Computed values

| Compound | Space group | System | Theory | Remark | Result |
|---|---|---|---|---|---|
| (11-20)-oriented hexagonal ordered Hf0.25Zr0.75 surface | P-6m2, #187 | 7.9 Å thick | r2SCAN | doubtful: it includes the strain energy of another functional's geometry | surface energy 1.80 J m-2 |
| MgCd3Hg2Zn2Te8 | C2 | - | PET-OMat-S+D3(BJ) (machine-learned potential) | - | speed of sound (shear waves, polycrystal) 1.538 km/s; ΘD (elastic) 160.7 K |